DFT results

formula  system  theory  remark  smallest of the three pseudocubic lattice parameters [angstrom]  bpc (apc ≤ bpc ≤ cpc) [angstrom]  longest pseudocubic lattice parameter [angstrom]
tetragonal (P42/nmc) Hf0.5Zr0.5O2 with Y on 6.25% of the cation sites and compensating vacancies on 1.56% of the O sites  clamped to the polar phase's (001) plane at -3% biaxial strain, in its own lowest orientation, one quasi-random Hf15Zr15Y2O63 cell  r²SCAN  not checked against measurements  4.915  5.120  5.244